Computed values

[ωB97M-V//ωB97X-D3(BJ)] gaseous TiCp(NMe2)⁻, quartet, anion of: (cyclopentadienyl)(dimethylamido)titanium (remark: the doublet is spin-contaminated, so the true gap may differ much; a ground state's spin is unsure; more diffuse functions might bind the anion more): electronic energy of the doublet relative to the quartet = -0.03 eV
[HSE06 ΔSCF on r2SCAN geometries] amorphous Ga2O3, Ga atom (with a share of the trapped electrons; neighbours O at 1.87, 2.00, 2.02 and 2.16 Å; nearest metal Ga at 2.40 Å; 3.44 Å from the defect) at interstitial H (charge -1; as a hydroxyl; nearest metals Ga at 2.5 Å, Ga at 2.5 Å, Ga at 2.6 Å, Ga at 2.7 Å and Ga at 2.7 Å) (remark: not checked against measurements; a learned potential made the glass; metals trap two of the electrons, and in HSE06 such forms are almost never as stable as charge +1; includes a lasting rearrangement of the glass; without the cell's charged background, about 0.2 eV higher per unit of positive charge): ΔBE(Ga 2p) relative to the Ga mean in the defect-free film = -0.54 eV
[r²SCAN] InAl7N8 [Cm], La on In's site, an ordered alloy: closest lanthanum–nitrogen distance, charge state +1 = 2.23 Å, off-centre displacement of the La atom at charge +1 = 0.18 Å, closest lanthanum–nitrogen distance, charge state 0 = 2.24 Å, off-centre displacement of the La atom at charge 0 = 0.04 Å
[r2SCAN+rVV10] clean AlN(10-10), etch step *AlCl2 + HCl(g) → *AlCl2-Cl + H (on 1 N) (HCl splitting its H-Cl bond; once the site has reacted with 2 HCl), in-plane cell area of 0.93 nm² (remark: the reference surface relaxed to a lower form; the saddle covers only a later part of the step; the site starts with other ligands than the equation's): change in the slab's outward dipole per simulation cell on going from the unreacted surface to the saddle point = 0.02 e Å